Computed values

When TaSbO5 (#6) (-3% biaxial strain in the (001) plane) is calculated with PBEsol, the average volume per atom is 13.0 Å^3/atom.

When gallium aluminum arsenide (Ga2AlAs3) (#44) is calculated with PBE, the unit cell dimension a is 4.066 angstrom, the lattice parameter b is 12.18 angstrom, the c-axis lattice parameter is 5.736 angstrom, the volumetric mass density is 4.572 g/cm3, the mean distance to the closest neighbouring atom is 2.483 angstrom and the shortest Ga–neighbor distance in the first coordination shell is 2.488 angstrom.

When Al5BN3P3 (#8) (at 6 GPa) is calculated with LDA, the average volume per atom is 12.9 Å^3/atom.

When aluminum indium nitride (Al2InN3) (#164) is calculated with LDA, the volumetric mass density is 6.140 g/cm3, the mean distance to the closest neighbouring atom is 2.098 angstrom, the unit cell dimension a is 2.981 angstrom, the c-axis lattice parameter is 14.81 angstrom and the mean bond length between the Al site and its 6 nearest neighbours is 2.063 angstrom.

We ran PET-OMat-S (machine-learned potential) on BaSrBi (Imm2) (-2.4% biaxial strain in the (100) plane) and found that its average volume per atom is 42.1 Å^3/atom.

We ran vdW-DF-C09 on ordered Sn0.0625Ge0.0625Si0.875 (#111) (remark: doubtful: the gap is so narrow that the bands may be inverted) and found that its hole effective mass (harmonic mean over directions) is 0.218 m₀.

We ran EAM (force field) on PtAu (P-6m2) (-1% uniaxial strain along [0001]) and found that its total energy per atom referenced to zero strain is 0.852 meV per atom and its uniaxial normal stress (compression negative) is -1.686 GPa.

We ran PET-MAD-S 1.6 (machine-learned potential) on NaZn3Al (P6/mmm) and found that its lowest ω_opt(Γ) (< 0 if imaginary) is 69.35 1/cm.

We ran LDA on WMo3S6Se2 (#6) and found that its hole effective mass (harmonic mean over directions) is 0.738 m₀.

When unstrained Co4Hf4Si7 (Co4Zr4Ge7 type, I4/mmm) is measured, a = 12.73, c = 5.02 Å. We ran PBEsol on cobalt hafnium silicide (Co4Hf4Si7) (#139) (-1% uniaxial strain along [001]) and found that its unit cell dimension a is 12.76 angstrom, its c-axis lattice parameter is 4.938 angstrom, its volumetric mass density is 9.465 g/cm3, its mean distance to the closest neighbouring atom is 2.446 angstrom, its shortest Hf–neighbor distance in the first coordination shell is 2.692 angstrom and its first-shell Hf bond distance (max.) is 3.510 angstrom.

We ran PBEsol on In2CTe (#160) (+2% biaxial strain in the (0001) plane, other dimensions held) and found that its total energy per atom referenced to zero strain is 7.631 meV per atom and its average in-plane stress (σ_xx + σ_yy)/2 (tensile > 0) is 2.733 GPa.

When hafnium tin oxide (HfSnO4) (#65) (-0.75% biaxial strain in the (001) plane) is calculated with LDA, the average volume per atom is 12.1 Å^3/atom.